First-principles data

Within r2SCAN molecular dynamics, one impact of a neutral 75 eV Ar atom on bare Si(100), with buckled dimers (p(2×2)) (incident along the normal, on a line that passes 1.79 Å from Si at the top and 0.84 Å from Si 1.4 Å below the top, slab at 0 K, depths below the host's highest atom, negative above it) (remark: one trajectory, not a mean) is found to have a change in potential energy ΔU at t = 21.9 fs of 20.91 eV, a change in potential energy ΔU at t = 22.8 fs of 21.35 eV, a change in potential energy ΔU at t = 67.4 fs of 31.64 eV, a change in potential energy ΔU at t = 218.9 fs of 45.16 eV, a change in potential energy ΔU at t = 389.9 fs of 35.82 eV and a change in potential energy ΔU at t = 503.9 fs of 29.48 eV.
Within r2SCAN molecular dynamics, one impact of a neutral 50 eV Xe atom on fluorinated ($\bar{1}$11) surface of monoclinic HfO$_2$ with 18.3 fluorine atoms per square nanometer (incident along the normal, aimed at a point 0.1 Å from the highest Hf atom, on a line that passes 0.54 Å from F 1.8 Å above the top and 0.10 Å from Hf at the top, slab at 0 K, depths below the host's highest atom, negative above it) (remark: one trajectory, not a mean) is found to have a change in potential energy ΔU at t = 1.3 fs of -0.01 eV, a change in potential energy ΔU at t = 8.9 fs of 0.10 eV, a change in potential energy ΔU at t = 16.5 fs of 1.20 eV, a change in potential energy ΔU at t = 24.3 fs of 6.17 eV, a change in potential energy ΔU at t = 33.9 fs of 7.98 eV and a change in potential energy ΔU at t = 44.3 fs of 15.37 eV.